Calculated properties

tetragonal RhPb2 (space group I4/mcm) by r²SCAN -> density 12.92 g/cm³, energy above competing phases 13 meV/atom, cohesive energy 3.80 eV/atom, states at Fermi level 0.49 per eV per atom
anticotunnite Rb2S by r²SCAN -> density 3.19 g/cm³, energy above competing phases 14 meV/atom, cohesive energy 2.68 eV/atom; vs experiment: Rb2S (C1, Fm-3m): density = 2.912 g/cm³; Rb2S (Fm-3m): cohesive energy = 191.1 kcal/mol (experimental atomization energy per formula unit)
tetragonal SrTi2Nb2O6 (space group P4/mmm) by r²SCAN -> density 5.75 g/cm³, energy above competing phases 28 meV/atom, cohesive energy 6.60 eV/atom, states at Fermi level 0.15 per eV per atom
hexagonal ZrCu2Zn3 (space group P6/mmm) by r²SCAN+rVV10 -> density 8.00 g/cm³, energy above competing phases 3 meV/atom, cohesive energy 3.46 eV/atom, states at Fermi level 0.30 per eV per atom
In2ZrSe3 (space group P21/m) by r²SCAN+rVV10 -> density 5.69 g/cm³, energy above competing phases 39 meV/atom, cohesive energy 4.19 eV/atom
DyRuGa3 (space group Pm-3m) by r²SCAN -> density 9.10 g/cm³, energy above competing phases 3 meV/atom, states at Fermi level 0.33 per eV per atom
rhombohedral Sc3CrO6 (space group R-3) by r²SCAN -> density 4.14 g/cm³, energy above competing phases -6 meV/atom, cohesive energy 6.77 eV/atom
rhombohedral MgHfF6 (space group R-3) by r²SCAN -> density 4.37 g/cm³, energy above competing phases -10 meV/atom, cohesive energy 5.66 eV/atom